Calculated properties

| Crystal | Space group | System | Method | Remark | Result | lab value |
|---|---|---|---|---|---|---|
| α-Al2O3 | R-3c | C on O's site, charge 0, spin 1, about C2 symmetry, nucleus: O with 4 Al at 1.85 to 2.06 Å, 2.6 Å from the atom with the most spin, mean of 2 alike | DD-PBE0 on HSE06 geometries | - | isotropic ¹⁷O hyperfine coupling a -15.7 MHz; axial ¹⁷O hyperfine coupling b (A∥ = a + 2b) -4.65 MHz; quadrupole coupling eQVzz/h of ¹⁷O 2.38 MHz; net spin on the atom (in its Voronoi cell) 0.054 electrons | - |
| amorphous In2O3 | - | In atom (neighbours O at 2.08, 2.12, 2.14, 2.20, 2.30 and 2.35 Å; nearest metal In at 3.04 Å; 4.64 Å from the defect) at an O vacancy (charge +1; the missing O was bonded to 3 In; nearest metals In at 2.0 Å, In at 2.1 Å, In at 2.5 Å, In at 3.4 Å and In at 3.7 Å) | HSE06 on r2SCAN geometries | not checked against measurements; a learned potential made the glass; this method's Ga and In couplings were 30 to 70% too small in two measured radicals; the isotropic part lacks core polarization; this form is never the stable one in HSE06 | isotropic ¹¹⁵In hyperfine coupling 29.8 MHz; principal ¹¹⁵In hyperfine value (smallest in size) 29.3 MHz; principal ¹¹⁵In hyperfine value (middle in size) 29.6 MHz; principal ¹¹⁵In hyperfine value (largest in size) 30.6 MHz | - |
| clean molybdenum (110) surface | - | reaction [O]* + MoCl5 → Cl* + [O]MoCl4* at a full inhibitor layer of pivalic acid (bound by tBuCOOH → C5H9O* + O* + ½ H2; 2.6 per nm²), 1.54 nm² surface unit cell | rev-vdW-DF2//r2SCAN+rVV10 | not checked against measurements; other bonds change too | reaction energy (from the separated reactants to the adsorbed products) -1.23 eV; reaction energy (from the separated reactants to the separated products) 0.03 eV | - |
| wurtzite BeO | - | Mg interstitial (Mg_i) | DD-RSH-CAM | the guest may have taken a host atom's site | distance from the Mg atom to its nearest neighbour, O (charge 0) 1.88 Å | - |
| Er-substituted Pbca Hf0.5Zr0.5O2 (antipolar orthorhombic), Er/(all cations) = 6.25%, compensating O vacancy site fraction = 1.56% | - | unstressed, disorder represented by a single Hf15Zr15Er2O63 quasirandom cell | DFT (PBEsol) | not checked against measurements | energy relative to the polar Pca21 phase -10.4 meV per formula unit | - |
| pristine (010) facet of Pnma NiSi (smallest lattice constant b) | - | surface Si atom (bonded to 4 Ni and Si, and to I of the adsorbate; level with the adsorbate-free surface's top heavy atom; one of 2 alike) beside reacted SiI4 (split into I2Si (on Ni and Si) and 2 × I (on Ni and Si)), adsorption density 0.89 nm⁻² | PBEsol ΔSCF on r2SCAN+rVV10 geometries | its lab check passed, but had no case like this; the thin slab distorts; the surface is metastable, as it has a lower form; other products may be lower | core-level Si 2p3/2 binding energy (from the Fermi level, calibrated to one measured line) 99.82 eV; core-level Si 2p3/2 binding-energy shift (relative to the substrate's own line) 0.05 eV | - |
| α-cristobalite SiO2(101) surface with 2.4 OSi(CH3)3 and 2.4 OH groups per nm² | - | surface C atom (bonded to 3 H, and to F of the adsorbate; 0.9 Å below the adsorbate-free surface's top heavy atom) beside reacted XeF2 (split into Xe (with no bond to the surface), F (on Si) and CH3F (with CH3 from the slab, with no bond to the surface)), adsorption density 0.61 nm⁻² | PBEsol ΔSCF on r2SCAN+rVV10 geometries | its lab check passed, but had no case like this; one of several forms of this termination; other products may be lower | core-level C 1s binding energy (from the vacuum level of the adsorbate-free surface, calibrated to one measured line) 291.96 eV | - |
| two-atom system of uncharged P and Ir in free space | - | lowest electronic state found, classical scattering, repulsive part of the potential, P projectile on a stationary Ir target, lab-frame energy | scalar-relativistic r2SCAN | not checked against measurements | nuclear stopping cross section (at 116 eV) 108 eV Å²; nuclear stopping cross section (at 348 eV) 208 eV Å²; nuclear stopping cross section (at 1161 eV) 370 eV Å²; nuclear stopping cross section (at 3483 eV) 567 eV Å² | - |
| Si0.5Ge0.5(100)-(2×1), with one F on each dimer atom | - | etch step (*Ge)(*GeF)(*Si)SiF + H(g) → (*Ge)(*Si)SiHF + *GeF• (H• breaking the Si-Ge dimer bond, from the Si side), at a site where one Si atom starts bonded to F at 1.59, Si at 2.36, Ge at 2.39, Ge at 2.47 Å, 1.22 nm² cell | r2SCAN+rVV10 | not checked against measurements; one random arrangement of the alloy | reaction energy (from the separated reactants to the product) -1.93 eV | - |
| Si | - | substitutional O impurity (O_Si), ground-state configuration in each charge state | DD-r2SCAN | - | transition level above valence band (0/-1) 0.82 eV; pressure coefficient of the transition level's height above the valence band (0/-1) 18 meV/GPa; pressure coefficient of the transition level's depth below the conduction band (0/-1) -35 meV/GPa | Si (Fd-3m): defect level above the valence band = 0.41 eV (for O, acceptor, deep level) |
| TiAlN2 | I4_1/amd | H diffusing interstitially, quantum tunneling not included, direction of highest diffusivity, lying in the (001) plane | RPBE + harmonic transition-state theory on rescaled r2SCAN geometries and vibrations | not checked against measurements; most of the impurity would be trapped at vacancies, so a measured diffusivity would be lower | log10 of the diffusivity in m²/s (100 °C) -9.9; log10 of the diffusivity in m²/s (400 °C) -8.5; log10 of the diffusivity in m²/s (800 °C) -7.8; activation energy of diffusion (Arrhenius slope at 400 °C) 0.24 eV; log10 of the diffusion prefactor D0 in m²/s (400 °C) -6.7 | - |
| Ir(111) covered by one pseudomorphic Ru monolayer | - | - | r2SCAN+rVV10 | the added element's arrangement is assumed | work function 5.29 eV | - |
| the gas-phase ion-pair formation e⁻ + Si(SiH3)F → Si(SiH3)⁺ + F⁻ + e⁻ | - | - | B2GP-PLYP-D3(BJ)//ωB97X-D3(BJ) | not checked against measurements | thermochemical threshold energy at 0 K 10.17 eV | - |
| Si_Nb antisite 4.1 Å below the Si-terminated NbSi2(10-12) surface | - | - | BEEF-vdW on rescaled rev-vdW-DF2 geometries | the same calculation in rev-vdW-DF2 missed its lab check on pure metals | substitution energy (Si taken from solid Si, Nb returned to solid Nb) 4.10 eV | - |
| gas-phase dissociation ZrCl3(OtBu) → ZrCl2(OtBu) + Cl | - | - | ωB97M-V//ωB97X-D3(BJ) | not checked against measurements | bond dissociation energy at 0 K 5.00 eV | - |
| the reaction CH3CNC* + O* → CH2CNC* + OH* on Ru(10-15) | - | - | optB88-vdW//rev-vdW-DF2 | not checked against measurements | reaction energy (each species adsorbed separately) 0.35 eV | - |
| elementary step cyclo[CH2CH2CH2CH2CH2CH2CH2CH]* → cyclo[CH2CH2CH2CH2CH2CH2CHCH]* + H* over Si-terminated PtSi(011) (lattice parameters b < a < c) | - | - | harmonic transition-state theory on RPBE//rev-vdW-DF2 | - | log10 of the forward rate constant in s⁻¹ (200 °C) -0.7; log10 of the forward rate constant in s⁻¹ (300 °C) 1.7; log10 of the forward rate constant in s⁻¹ (400 °C) 3.4; log10 of the backward rate constant in s⁻¹ (300 °C, per site at unit coverages) -1.4 | - |
| water interstitial (H2O or 2 OH) in amorphous In-Ga-Zn oxide of atomic ratio In:Ga:Zn = 10:1:1 | - | at a site beside a void where it rests at charge 0 as two hydroxyls, with O bonded to In at 2.15 Å, In at 2.17 Å, and O bonded to In at 2.22 Å, In at 2.23 Å, In at 2.25 Å, Fermi level at the conduction band minimum, against water vapour | DD-PBE0 | a learned potential made the glass; not checked against measurements, and a related check on crystals missed; without dispersion; one site in one model | formation energy (charge 0) -1.47 eV | - |
| non-crystalline InGaZnO4 | - | Ga atom (bonded to 4 O; 3.48 Å from the defect) at an O vacancy holding one H (charge -1; as H on metal; the missing O was bonded to 1 In, 1 Ga and 2 Zn; nearest metals Ga at 2.0 Å, In at 2.1 Å, Zn at 2.3 Å, Zn at 2.4 Å and In at 3.6 Å) | DFT (r2SCAN) | such values missed their lab check; a learned potential made the glass; it may ionize in a larger cell; metals trap two of the electrons, and in HSE06 such forms are almost never as stable as charge +1 | quadrupole coupling C_Q of ⁷¹Ga 15.6 MHz; field-gradient asymmetry η 0.50 | - |
| LaSi2 | I4_1/amd | Si vacancy (V_Si) | PBEsol + defect scattering theory | not checked against measurements | residual resistivity in the dilute limit (averaged over directions) 19.2 μΩ cm per at.% | - |
| HfSiO4 | I41/amd | La on Hf's site | DFT (r2SCAN) | this charge state isn't settled | Bader charge of the La atom (defect charge +1) 2.21 e | - |
| hydroxylated monoclinic ZrO2(-111), with 4.5 bridging OH per nm² | - | reaction OH* + Hacac → acac* + H2O (Hacac = acetylacetone (enol)), 1.33 nm² cell | r2SCAN+rVV10 | not checked against measurements | reaction energy (from the separated reactants to the adsorbed products) -1.50 eV; reaction energy (from the separated reactants to the separated products) -0.37 eV; reaction energy (from the separated reactants to the separated products, with the surface annealed) -0.52 eV; desorption energy of the gaseous product 1.13 eV | - |
| first intermediate in the aqueous oxidation of the Ge-Si bond of Ge(SiH3)(OH)2-SiH3 (a cluster model of SiGe) by peracetic acid | - | 3 further explicit waters, etchant at 1 mol/L, multistep oxidation; at this point: adduct | B3LYP-D4/C-PCM | - | Ge-Si distance (bond to the leaving group) 2.399 Å | - |
| SiO2 on Si0.75Ge0.25(001) strained to Si | - | Si dangling bond (backed by two Si and one Ge, a model of the Pb1 centre) near the interface, 1.0 Å into the Si0.75Ge0.25 from interface 1, total charge 0, reaction: Si• + H2O → Si-OH + H | r2SCAN + harmonic transition-state theory | one path at one site in one model; the released atom ends up bonded, not free; an end point may not be fully relaxed; only H's modes are counted; no tunnelling; not checked against measurements | kinetic isotope effect on the forward rate, hydrogen over deuterium (at 125 °C) 4.6; kinetic isotope effect on the forward rate, hydrogen over deuterium (at 400 °C) 2.6; kinetic isotope effect on the reverse rate, hydrogen over deuterium (at 125 °C) 2.2; kinetic isotope effect on the reverse rate, hydrogen over deuterium (at 400 °C) 1.7 | - |
| 2×2 Ga adatom structure of clean GaN(0001) | - | reaction GeH4(g) → GeH3* + H* (dissociative adsorption; GeH3 goes to the Ga rest atom and H to the Ga adatom) at an adatom and the nearest rest atom (bare Ga and bare Ga), surface cell area 1.05 nm² | r2SCAN+rVV10 | not checked against measurements | adsorption energy before reaction (negative if bound) -0.58 eV; reaction energy (from the separated reactants to the product) -1.70 eV | - |
| first intermediate formed when aqueous HCl cleaves the Si-N bond of the silicon nitride model cluster SiF3-NHSiH3 | - | 3 further explicit waters, etchant at 1 mol/L, its parts already together, associative path; at this point: adduct | B3LYP-D4/C-PCM | - | Si-N distance (bond to the leaving group) 1.723 Å; Si-O distance (new bond) 1.935 Å; angle between the new bond and the bond to the leaving group 88 degrees | - |
| dangling bond of N3≡Ga• type near the Si3N4 interface with both polar faces of GaN | - | 0.6 Å into the GaN from interface 1, the Ga face, (0001), of GaN against Si3N4, total charge 0, reaction: Ga• + H2 → Ga-H + H | DFT (r2SCAN) | one path at one site in one model; the released atom ends up bonded, not free; the H2 is bound to the site; not checked against measurements | energy of the initial state relative to the neutral dangling bond alone and H2 in the gas 0.66 eV; energy of the transition state relative to the neutral dangling bond alone and H2 in the gas 1.27 eV; energy of the final state relative to the neutral dangling bond alone and H2 in the gas 0.00 eV; reaction energy from separated reactants to separated products 1.31 eV | - |
| additional F atom in a-Ti35Si22N43 | - | in one cell, at the highest saddle of the easiest endless path, with nearby atoms Ti 1.99, Ti 2.00, Si 2.40 Å away | DFT (r2SCAN) | a learned potential made the glass; no mode is imaginary here, as the unstable one also moves the host | vibrational frequency of F in the fixed host (lowest of three modes) 16 cm⁻¹; vibrational frequency of F in the fixed host (middle of three modes) 211 cm⁻¹; vibrational frequency of F in the fixed host (highest of three modes) 436 cm⁻¹ | - |
| Al3Sc | Pm-3m | Mg diffusion via vacancies, substitutional on the Al site, paired with V_Al | DFT (r2SCAN) | this method missed its lab check | activation energy of diffusion at a fixed vacancy concentration 1.11 eV | - |
| CH3CH2CH3* on Ni(111) | - | - | rev-vdW-DF2 | this method missed its lab check on binding energies | harmonic free energy of adsorption at 10 Pa (200 °C) 0.71 eV; harmonic free energy of adsorption at 10 Pa (300 °C) 0.93 eV; harmonic free energy of adsorption at 10 Pa (400 °C) 1.14 eV | - |
| aqueous oxidation of the Si-Si bond of SiF-Si across the dimer of a nine-atom cage cut from Si(100) and capped with H (a cluster model of silicon) by HO2⁻ | - | with 3 extra water molecules treated explicitly, 1 mol L⁻¹ etchant, oxidation via a multistep mechanism | LC-ωPBE-D3(BJ)/SMD//B3LYP-D4 | this method missed its lab check | Gibbs energy of the product complex relative to the separated reactants (25 °C) -519.1 kJ/mol | - |
| TiN | Fm-3m | Pt dissolved, element-rich limits at μi = μi(pure element) or where a vacancy formation energy reaches zero, other compounds neglected | RPBE on r2SCAN geometries | the same calculation in r2SCAN missed its lab check | equilibrium activation energy of diffusion by N vacancies, from its most stable site (Ti-rich) 3.03 eV; equilibrium activation energy of diffusion by N vacancies, from its most stable site (N-rich) 6.33 eV | - |